## Hf<sub>2</sub>TiC<sub>3</sub> [P2/m, monoclinic]
DFT (PBEsol) results
a-axis length: 5.527 Å
cell parameter along the b axis: 3.195 Å
c: 7.816 Å
angle β between the conventional lattice vectors a and c: 90.05 deg